Calculated properties

| crystal | symmetry | case | theory | remark | result |
|---|---|---|---|---|---|
| Ba17Cr12SnS36 | P1 | (110) surface | r²SCAN | perhaps lowered by a distortion | γ_surf 0.7 J m-2 |
| Ca2RhZn3 | R-3m | (01-12)-oriented surface | r²SCAN | - | vacuum work function 3.0 eV |
| MgCu2-type ZrW2 | - | (111)-oriented surface | r²SCAN | - | γ_surf 3.3 J m-2 |
| MnMo7Br16Cl8 | Cm | - | r2SCAN+U+rVV10 | - | formation enthalpy -1.0 eV/atom |
| Ge2SiAs3 | C2/m | - | HSE06 | - | calculated minimum direct energy gap 1.37 eV; calculated band gap including spin-orbit coupling 1.05 eV |
| Ir3Si4 | Pnma | (011)-oriented surface | r²SCAN | - | vacuum work function 4.8 eV |
| CuGa5Se8 | P-42m | - | r2SCAN+rVV10 | - | formation enthalpy -0.7 eV/atom |
| TbFe2B2 | I4/mmm | - | r²SCAN | 4f moments left out; the magnetic order is undecided | magnetic moment 0.6 μB/atom |